silicon vacancy near the interface of HfO<sub>2</sub>/SiO<sub>2</sub> on Si<sub>0.75</sub>Ge<sub>0.25</sub>(001) coherently strained to Si, 3.1 Å from interface 4 toward the Si<sub>0.75</sub>Ge<sub>0.25</sub> bulk, bottom (001) Si<sub>0.75</sub>Ge<sub>0.25</sub>/SiO<sub>2</sub> boundary, bonds to 2 Ge + 2 Si / HSE (remark: one site in one model; a nearby site is lower; a lower state of another sort isn't counted; not converged with the cell's size; this method missed its lab check) / transition level above valence band of Si0.75Ge0.25 (0/-1): 0.35 eV / transition level below conduction band of Si0.75Ge0.25 (0/-1): 0.57 eV / transition level above valence band of amorphous HfO2 (0/-1): 3.84 eV / transition level below conduction band of amorphous HfO2 (0/-1): 1.71 eV / transition level above valence band of amorphous SiO2 (0/-1): 4.41 eV / transition level below conduction band of amorphous SiO2 (0/-1): 3.06 eV